DFT results

Crystal & Space group & Case & Functional & Remark & Energy relative to the ordered Fm-3m structure [meV/atom] \\
\hline
MgSnF6 & P4/mmm & P4/mmm order with 67% unlike pairs & RPA@r2SCAN & - & 85.01 \\
Rh2AgGe & P4/mmm & P4/mmm ordering, 33% unlike pairs & DFT-HSE06 & doubtful: it includes the strain energy of another functional's geometry & -106.7 \\